Simulation summary

SCAN+rVV10 run on LaYBC2 [I4mm], neutral boron-on-carbon antisite (B_C) (site 2 of 2), 25-atom host supercell finished: density of states within about 0.4 eV of the Fermi level = 0.271 states/eV per atom
rSCAN run on D022 VAl3 [I4/mmm], Pd substituting for Al (site 1 of 2), 1 in 27 finished: density of states within about 0.4 eV of the Fermi level = 0.436 states/eV per atom
vdW-DF2 run on MnPt4Pd3 [I4/mmm] finished: density of states within about 0.4 eV of the Fermi level = 1.112 states/eV per atom, spin polarisation near the Fermi level = 14.41 %, largest spin moment on one atom = 3.562 μB
LDA run on Cu3Sn [P63/mmc], substitutional iridium impurity at the tin site (Ir_Sn), 1 of 6 replaced finished: density of states within about 0.4 eV of the Fermi level = 0.346 states/eV per atom
HSE03 run on BaCaPt2Ga2 [P-3m1], neutral Ca vacancy, 24-atom cell finished: density of states within about 0.4 eV of the Fermi level = 0.504 states/eV per atom
HSE run on MgCuAs [P3m1], neutral missing arsenic atom (V_As) (next to 6 Cu and 1 Mg), 54-atom host supercell (remark: doubtful: the average over energy may be far from the value at the Fermi level itself, and can even change the other way) finished: density of states within about 0.4 eV of the Fermi level = 0.097 states/eV per atom
HSE run on RhNi4Cu15 [P4/mmm] finished: density of states within about 0.4 eV of the Fermi level = 0.351 states/eV per atom
BEEF-vdW run on Hf3NbV8 [Cm], neutral missing vanadium atom (Va_V) (site 2 of 4), 36-atom host supercell finished: density of states within about 0.4 eV of the Fermi level = 1.508 states/eV per atom
vdW-DF3-opt2 run on TiPtS3Te [P3m1], substitutional arsenic impurity at the sulfur site (As_S) (site 3 of 3), 16.7% As-doped finished: density of states within about 0.4 eV of the Fermi level = 0.502 states/eV per atom
GGA-PBEsol run on IrRhGe4 [I41/amd] finished: density of states within about 0.4 eV of the Fermi level = 0.418 states/eV per atom
GGA-PBEsol run on Mg3Rh3Bi [R-3m], Au substituting for Bi, 1 in 4 finished: density of states within about 0.4 eV of the Fermi level = 0.281 states/eV per atom
r²SCAN-L run on Pt2Si [P31m], substitutional zinc impurity at the platinum site (Zn_Pt) (4-fold site), 1 of 18 replaced finished: density of states within about 0.4 eV of the Fermi level = 0.140 states/eV per atom
r²SCAN run on GdFeSi [P4/nmm], neutral Si vacancy, 24-atom cell finished: density of states within about 0.4 eV of the Fermi level = 0.766 states/eV per atom, spin polarisation near the Fermi level = -30.60 %, net spin moment of the cell = 80.64 μB, largest spin moment on one atom = 7.313 μB
HSE run on Y2Rh3Au [R-3m], substitutional nickel impurity at the gold site (Ni_Au), 1 of 4 replaced finished: density of states within about 0.4 eV of the Fermi level = 0.603 states/eV per atom
MS-B86bl run on CoCuO3 [R-3], neutral cobalt-on-copper antisite (Co_Cu), 40-atom host supercell finished: density of states within about 0.4 eV of the Fermi level = 0.269 states/eV per atom, spin polarisation near the Fermi level = -7.47 %, net spin moment of the cell = 2 μB, largest spin moment on one atom = 0.795 μB
r²SCAN run on ZrTa3C4 [R-3m], neutral missing tantalum atom (V_Ta) (site 2 of 2), 32-atom host supercell finished: density of states within about 0.4 eV of the Fermi level = 0.234 states/eV per atom
r²SCAN run on Sc5In2Al [I4/mmm] finished: density of states within about 0.4 eV of the Fermi level = 1.082 states/eV per atom
GGA-PBEsol run on La5Ru2Zn [Fmmm], neutral missing ruthenium atom (V_Ru), 32-atom host supercell (remark: doubtful: it relaxed to a cell whose proportions differ from the given one's by over 8%) finished: density of states within about 0.4 eV of the Fermi level = 1.058 states/eV per atom
HSE run on NbWSnS6, sheet finished: density of states within about 0.4 eV of the Fermi level = 0.224 states/eV per atom
r²SCAN+D3(BJ)-ATM run on WPtAl [I-4m2], substitutional cadmium impurity at the aluminum site (Cd_Al) (next to 6 Pt and 6 W), 1 of 8 replaced finished: density of states within about 0.4 eV of the Fermi level = 0.465 states/eV per atom
GGA-PBEsol run on CaAu2In [Fm-3m], Ga substituting for Au, 1 in 16 finished: density of states within about 0.4 eV of the Fermi level = 0.375 states/eV per atom
vdW-DF3-opt2 run on Zr3Pd2Al [P4/mmm], substitutional tantalum impurity at the zirconium site (Ta_Zr) (next to 4 Al, 4 Pd and 4 Zr), 1 of 12 replaced finished: density of states within about 0.4 eV of the Fermi level = 0.887 states/eV per atom
LDA run on ScRu2Ga2 [P4/mbm], neutral Sc-on-Ru antisite, 30-atom cell finished: density of states within about 0.4 eV of the Fermi level = 0.542 states/eV per atom
GGA-PBEsol run on Nb24Al27Co [R-3m] finished: density of states within about 0.4 eV of the Fermi level = 0.576 states/eV per atom